monoclinic TiCu3P2 (space group C2/m); r²SCAN+rVV10; D_calc 6.24 g/cm3; formation energy with respect to competing phases 36 meV atom⁻¹; cohesive energy (E_coh) 4.54 eV atom⁻¹; electronic DOS g(E_F) 0.27 per eV per atom
orthorhombic ZnTa2N4 (space group Ima2); r2SCAN meta-GGA; D_calc 9.58 g/cm3; formation energy with respect to competing phases 24 meV atom⁻¹; cohesive energy (E_coh) 6.22 eV atom⁻¹
hexagonal RaRhCuH6 (space group P6_3/m); r²SCAN+rVV10; D_calc 6.55 g/cm3; formation energy with respect to competing phases -13 meV atom⁻¹; cohesive energy (E_coh) 3.22 eV atom⁻¹
tetragonal AuIn2AsTe2 (space group I-42m); r2SCAN meta-GGA; D_calc 6.42 g/cm3; formation energy with respect to competing phases 7 meV atom⁻¹; cohesive energy (E_coh) 2.95 eV atom⁻¹
CaNiPd6 (space group Fm-3m); r2SCAN meta-GGA; D_calc 9.95 g/cm3; cohesive energy (E_coh) 4.13 eV atom⁻¹
tetragonal Li2MgNiO4 (space group I4/mmm); r2SCAN meta-GGA; D_calc 4.07 g/cm3; cohesive energy (E_coh) 4.42 eV atom⁻¹; electronic DOS g(E_F) 0.409 per eV per atom
Ba2LaAg2 (space group R-3); r2SCAN meta-GGA; D_calc 5.61 g/cm3; formation energy with respect to competing phases 42 meV atom⁻¹; cohesive energy (E_coh) 2.92 eV atom⁻¹; electronic DOS g(E_F) 0.99 per eV per atom
rhombohedral Sc4ZrN2 (space group R3m); r2SCAN meta-GGA; D_calc 4.14 g/cm3; formation energy with respect to competing phases 60 meV atom⁻¹; cohesive energy (E_coh) 5.68 eV atom⁻¹; electronic DOS g(E_F) 0.35 per eV per atom
monoclinic CoSbO3 (space group P2_1/c); r²SCAN+U+rVV10; D_calc 6.28 g/cm3; formation energy with respect to competing phases 67 meV atom⁻¹
orthorhombic CrHf4N3 (space group Pbcm); r2SCAN meta-GGA; D_calc 12.17 g/cm3; formation energy with respect to competing phases 128 meV atom⁻¹; cohesive energy (E_coh) 6.77 eV atom⁻¹; electronic DOS g(E_F) 0.41 per eV per atom
hexagonal FeHf2ZrN5 (space group P6_3/mmc); r2SCAN meta-GGA; D_calc 8.67 g/cm3; formation energy with respect to competing phases 202 meV atom⁻¹; cohesive energy (E_coh) 6.50 eV atom⁻¹; electronic DOS g(E_F) 0.21 per eV per atom
tetragonal Nb3NiSi2 (space group P4_2/mmc); r2SCAN meta-GGA; D_calc 7.14 g/cm3; formation energy with respect to competing phases 201 meV atom⁻¹; cohesive energy (E_coh) 6.06 eV atom⁻¹; electronic DOS g(E_F) 0.60 per eV per atom
Li2Ba8Mn2WTe3O24 (space group R3m); r²SCAN+U; D_calc 6.42 g/cm3; formation energy with respect to competing phases 26 meV atom⁻¹
trigonal Sn3As4 (space group P-3m1); r²SCAN+rVV10; D_calc 5.62 g/cm3; cohesive energy (E_coh) 3.23 eV atom⁻¹; electronic DOS g(E_F) 0.017 per eV per atom
monoclinic Rb4Fe3GaO8 (space group Cc); r²SCAN+U; D_calc 4.43 g/cm3; formation energy with respect to competing phases 39 meV atom⁻¹
InTa2N2 (space group Cmc21); r2SCAN meta-GGA; D_calc 11.82 g/cm3; formation energy with respect to competing phases 43 meV atom⁻¹; cohesive energy (E_coh) 6.62 eV atom⁻¹; electronic DOS g(E_F) 0.16 per eV per atom